1. complex of a 4-fold coordinated vacancy with neighboring Ti and Mg atoms in Y₂O₃ for Δμ(O) = −2 eV: our DFT code (r2SCAN, Freysoldt) trap depth of the first electron 1.83 eV, effective electron correlation energy U 0.509 eV, binding energy 1.77 eV
2. complex of one Sr impurity and an adjacent vacancy (CN = 4 vacant site) in polar-phase HfO₂ with Δμ(O) = −2 eV: VASP (PBEsol, Makov-Payne) trap depth of the first electron 1.27 eV, optical trap depth of the first electron 2.41 eV, effective electron correlation energy U 0.336 eV